Q: What does one-shot HSE06 on r2SCAN+rVV10 orbitals and geometries give for a free-standing (001) film of 6 cation layers cut from tetragonal (P42/nmc) ZrO2 (indexed on a 3.6 × 3.6 × 5.2 Å cell, with 2 HCl taken up on each face per 26 Å² cell) (remark: not checked against measurements; sensitive to the arrangement of H)?
A: The change in ionisation energy from the bare film (from the bulk band edge, mean of both faces) is 1.11 eV.

Q: What does one-shot HSE06 on r2SCAN+rVV10 orbitals and geometries give for a free-standing (100) film of 6 cation layers cut from polar orthorhombic (Pca21) HfO2 (polar axis c, with 2 × (O replaced by NH) on each face per 25 Å² cell) (remark: not checked against measurements; sensitive to the arrangement of H)?
A: The change in ionisation energy from the bare film (from the bulk band edge, mean of both faces) is -2.14 eV.

Q: What does one-shot HSE06 on r2SCAN+rVV10 orbitals and geometries give for a Pca2_1 Hf$_{0.5}$Zr$_{0.5}$O$_{2}$ (101) slab in vacuum (8 cation layers) (polar axis c, Hf and Zr in alternate planes, with 2 × (OH⁻ added on the positive face and H⁺ added on the negative face) per 37 Å² cell) (remark: not checked against measurements; it may have no barrier to the lower form; sensitive to the arrangement of H; only metastable)?
A: The change in ionisation energy from the bare film (from the bulk band edge, mean of both faces) is -1.08 eV.